r2SCAN ΔSCF on r2SCAN+rVV10 geometries gives a Hf atom (bonded to 4 N, and to 3 N of the surface) of intact adsorbed Hf(NEtMe)4 on pristine (0001) facet of β-phase Si3N4 (coverage 0.67 per nm²) (remark: not checked against measurements; the surface is metastable, as it has a lower form; partly dissociated, with a bond stretched by over 18%; less sure for a transition metal in a compound) a Hf 4f7/2 initial-state shift vs. Hf bonded to 4 N in gas-phase Hf(NEtMe)4 of 3.22 eV.

HSE06 gives Ta on Al's site near the interface of amorphous Al2O3 on amorphous InGaZnO4 (0.4 Å into the amorphous Al2O3 from interface 2, at a site bonded to 4 O) (remark: one site in one model; shallow levels aren't counted; includes a wider rearrangement of the stack) a stable charge q between the valence and conduction band edges of a-InGaZnO4 of 2 e.

HSE06 ΔSCF on r2SCAN+rVV10 geometries gives a Si atom (in Cl2Si; bonded to 2 Cl, and to 2 O of the surface) of the adsorbed product of the step O-H* + O-SiCl3* → (O)2SiCl2* + HCl (earlier: SiCl4 binds at O-H and loses Cl as HCl) on hydroxylated α-cristobalite SiO2(101) (single silanols, 4.9 OH/nm²) (coverage 0.61 per nm²) (remark: not checked against measurements; the product may have lower forms) a Si 2p3/2 chemical shift referenced to the silicon atom bonded to 4 Cl in the free SiCl4 molecule of -0.56 eV.

optB88-vdW//rev-vdW-DF2 gives adsorbed SiH3CH3 on the mixed Co/Si-terminated (100) surface of CoSi with an ethylcyclopentadienyl (EtCp) precoverage of 1.9 per nm² (1.56 nm² cell) (remark: the same calculation in rev-vdW-DF2 missed its lab check on clean surfaces; it may split as it lands) an Ead (negative = bound) of -1.15 eV.

HSE06 on r2SCAN geometries gives a Zn atom (bonded to 4 O at 1.90 to 2.23 Å) in amorphous Ga-Zn oxide (Ga:Zn = 1:2) (defect-free, quenched sample 6) (remark: such values missed their lab check; a learned potential made the glass) a ⁶⁷Zn NQCC (C_Q) of 38.0 MHz.

HSE06 gives Ni on Zn's site in wurtzite ZnO [P63mc] (charge 0, spin 1, about Cs symmetry) a total spin-up minus spin-down population of the Ni atoms of 1.79 electrons, a total spin-up minus spin-down population of the O atoms of 0.20 electrons and a total spin-up minus spin-down population of the Zn atoms of 0.01 electrons.

HSE06 on r2SCAN+rVV10 geometries gives t-Hf0.5Zr0.5O2:Er (P42/nmc) with 6.25% Er on the cation sublattice and 1.56% charge-compensating V_O on the O sublattice (clamped to the polar phase's (001) plane at 0% biaxial strain, in its own lowest orientation, one quasi-random Hf15Zr15Er2O63 cell) (remark: the same calculation in r2SCAN+rVV10 missed its lab check; the tetragonal cell is distorted, and is tetragonal only on average) a ΔE relative to the polar Pca2_1 film of 28.8 meV per formula unit.

RPBE on r2SCAN+rVV10 geometries predicts that single tungsten adatom on a suspended hexagonal SiO2 bilayer without defects (remark: the same calculation in r2SCAN+rVV10 missed its lab check; the top is a crossing of two electronic states) has an energy at the penetration transition state, referenced to the free atom of 1.80 eV.

transition-state theory on HSE06-D3(BJ)//r2SCAN+rVV10 gives the reaction Si-H* + Si3H8 → Si-SiH2(SiH3)* + SiH4 (ligand exchange on a hydrogen-ended surface) on Si(100)-(2×1) with a monolayer of hydrogen (one H on every dimerized Si) (1.18 nm² cell) (remark: not checked against measurements) a log10 of the pseudo-first-order rate constant (s⁻¹) for reaction of a free site with the gas at 1 Torr and 100 °C of -21.2, a log10 of the pseudo-first-order rate constant (s⁻¹) for reaction of a free site with the gas at 1 Torr and 200 °C of -16.7, a log10 of the pseudo-first-order rate constant (s⁻¹) for reaction of a free site with the gas at 1 Torr and 300 °C of -13.8, a log10 of the pseudo-first-order rate constant (s⁻¹) for reaction of a free site with the gas at 1 Torr and 400 °C of -11.7, a common logarithm of the rate coefficient in s⁻¹ for reaction from the adsorbed state at T = 100 °C of -17.6 and a common logarithm of the rate coefficient in s⁻¹ for reaction from the adsorbed state at T = 200 °C of -11.4.

ωB97M-V//ωB97X-D3(BJ) gives the gas-phase reaction Sn(CH3)3Cl + HCl → Sn(CH3)2Cl2 + CH4 an Eckart tunneling correction factor for the highest transition state at 100 °C of 2.5, an Eckart tunneling correction factor for the highest transition state at 200 °C of 1.7, an Eckart tunneling correction factor for the highest transition state at 300 °C of 1.4 and an Eckart tunneling correction factor for the highest transition state at 400 °C of 1.3.

r²SCAN gives a single C atom inserted into amorphous Al60Ti40 (in one cell, at the highest saddle of the easiest endless path, with nearby atoms Al 1.94, Ti 2.01, Ti 2.01, Ti 2.07, Al 2.13 Å away) (remark: a learned potential made the glass) a QTAIM charge on C of -2.37 e, an approximate volume change per added C atom of 10.0 Å^3, a change in supercell magnetic moment upon C insertion of 0.13 μB and a largest shift in a host atom's position (one aluminum atom) of 0.47 Å.

optB86b-vdW on r2SCAN geometries gives Ru impurity in Ni2Al3 [P-3m1, no. 164] (rich limits set by the pure elements or spontaneous vacancies, ignoring other compounds) (remark: the same calculation in r2SCAN missed its lab check; this route is in doubt) an equilibrium activation energy Q for diffusion via Ni vacancies in the Ni-rich limit, measured from its lowest-energy site of 4.42 eV, an activation energy for Al-vacancy-mediated diffusion at equilibrium under Ni-rich conditions, referenced to the most stable site of 3.32 eV, an activation energy for Ni-vacancy-mediated diffusion at equilibrium under Al-rich conditions, referenced to the most stable site of 2.88 eV and an equilibrium activation energy Q for diffusion via Al vacancies in the Al-rich limit, measured from its lowest-energy site of 6.92 eV.